Within PBE, the (100) surface plane of LiBaNiGe [P21/m, monoclinic] (without spin polarization) is found to have a surface energy γ of 0.43 J/m².
Within r²SCAN+rVV10, the (0001) surface plane of Ba5Al4Si4H6 [R-3m, rhombohedral] is found to have a surface energy γ of 0.39 J/m².
The (01-11) surface of BaMg2P2 [P-3m1] was studied in r²SCAN+rVV10, where its surface energy γ equals 0.63 J/m².
Within r²SCAN+rVV10, the (213) surface plane of Cs2PdI2Cl4 [I4/mmm, tetragonal] is found to have a surface energy γ of 0.25 J/m².